DFT results

DFT-r2SCAN run on Ba2RhO4 in I4/mmm, (001) surface, ending in O over Ba finished: vertical relaxation of surface oxygen (negative towards the centre of the slab) = -0.02 Å
RPA+ on r2SCAN's orbitals run on β-Si3N4, He interstitial migration, charge state 0 (remark: In this method r2SCAN's two structures are level within 0.03 eV, so they probably aren't its own minimum and saddle, and its own barrier may be higher; this method missed its lab check) finished: ΔE_m ([0 0 1] direction) = 0.00 eV
r2SCAN+rVV10 with HSE06 band edges run on ZnAlSbTe in R3m, rhombohedral, Sb-site C (C_Sb), growth conditions most conducive to defect formation finished: formation energy at the VBM for charge state 0 = 2.50 eV, formation energy at the VBM for charge state -1 = 2.56 eV
DFT-r2SCAN run on MgZnS2 in Pna21, (100) surface, ending in MgZnS2 over MgZnS2 finished: vertical relaxation of surface sulfur (negative towards the centre of the slab) = 0.12 Å, vertical relaxation of surface zinc (negative towards the centre of the slab) = -0.55 Å, vertical relaxation of surface magnesium (negative towards the centre of the slab) = -0.40 Å
DFT-HSE06 run on Hf2TiS6 in C2/m, monoclinic, interstitial Hf (Hf_i) (remark: further charges may be stable) finished: (+3/+4) transition level above the valence band = 1.23 eV, (+3/+4) transition level below the conduction band = 0.08 eV, (+2/+3) triple donor level above the valence band = 1.26 eV, (+2/+3) triple donor level below the conduction band = 0.04 eV, (+1/+2) double donor level above the valence band = 1.29 eV, (+1/+2) double donor level below the conduction band = 0.02 eV
DFT-r2SCAN run on Ti1.25Zr3.75Si3 in P6_3/mcm, hexagonal, statistically disordered mixed crystal finished: volume = 18.4 A^3/atom
DFT-r2SCAN run on Sr2Mn3Bi2O2(110) surface in I4/mmm, tetragonal, terminated by Mn (out of Mn2O2) over Sr2MnBi2 and, on the other side, terminated by MnO2 (out of Mn2O2) over Sr2MnBi2 finished: mean surface excess energy per unit area = 1.05 J m⁻², mean tensile surface stress averaged over in-plane directions = 1.1 N/m
r2SCAN+U run on Ni2TiO4(110) surface in Fd-3m, cubic, terminated by a half layer of NiO2 over NiTiO2 finished: γ_surf = 1.70 J m⁻²
DFT-r2SCAN run on ZnBeSe2(010) surface in Pna2_1, orthorhombic, terminated by Se over ZnBe, pattern: 2 of 2 that end so finished: vertical relaxation of surface selenium (negative towards the centre of the slab) = 0.12 Å
DFT-r2SCAN run on LiPN2(001) surface in I-42d, tetragonal, terminated by a half layer of N over LiP finished: position of filled surface states above the valence band edge = 0.49 eV, depth of empty surface states below the conduction band minimum = 0.15 eV, mean of the two principal surface stresses (tension positive) = 0.7 N/m
DFT-r2SCAN run on hexagonal Laves phase ScRu2(10-11) surface, terminated by a half layer of Ru over ScRu finished: vertical relaxation of surface ruthenium (negative towards the centre of the slab) = -0.25 Å
DFT-HSE06 run on SrCaZnP2 in Cmc2_1, orthorhombic, Zn vacancy (V_Zn) finished: (-2/+2) transition level above the valence band = 0.22 eV, (-2/+2) transition level below the conduction band = 0.78 eV